Computed values

| Formula | Case | Theory | Remark | Ionisation energy (from the bulk band edge, mean of both faces) [eV] |
|---|---|---|---|---|
| substrate-free HfO2 film 8 cation layers thick, cut parallel to the (-101) plane of the monoclinic P21/c crystal | surface cell: 2 × 1, adsorbates: none | r²SCAN+rVV10 | the same calculation in HSE06 missed its lab check; the k-mesh can miss a band edge | 7.04 |